Simulation summary

At the rev-vdW-DF2 level, Al-terminated NiAl(100) with an adlayer of CH3O (supercell area of 1.0 nm²) shows a work function (1.0 per nm²) of 3.78 eV, a mean Bader charge per adsorbate (1.0 per nm²) of -0.96 e, a work function (4.0 per nm²) of 2.95 eV, a mean Bader charge per adsorbate (4.0 per nm²) of -0.96 e, a work function (6.0 per nm²) of 2.62 eV and a mean Bader charge per adsorbate (6.0 per nm²) of -0.95 e.
According to PBEsol at r2SCAN's lattice, the H–Y complex (H_{i}–Y_{Al}) in wurtzite AlN (P63mc) (charge -1, Cs symmetry, local vibrational mode: the highest of 3, mainly a stretch of Y-H) has a harmonic wavenumber of 1704 cm-1.
According to r2SCAN, the N–Ca complex (N_{O}–Ca_{Y}) in cubic Y2O3 (charge +1, C1 symmetry, local vibrational mode: the only one, mainly a stretch of O-N) (remark: its lab check passed, but had no case like this) has an isotope shift of the harmonic wavenumber (¹⁵N in place of ¹⁴N at the defect's N) of -18.0 cm-1 and an isotope shift of the harmonic wavenumber (¹⁸O in place of ¹⁶O at an O 1.40 Å from the defect's N) of -24.3 cm-1.
According to rev-vdW-DF2//r2SCAN+rVV10, O3 on fluorinated α-Al2O3(0001) (5.1 terminal and 5.1 bridging F per nm²) (0.73 intact molecules per nm²) (remark: not checked against measurements) has an adsorption energy (negative if bound) of -0.52 eV.